DFT results

compound, space group, functional, modulus of rigidity [GPa], Young modulus [GPa]
Sc9CO8, I4/mmm, GGA-PBEsol, 125, 307
NbNi2Zn, Pmmn, r²SCAN, 44, 123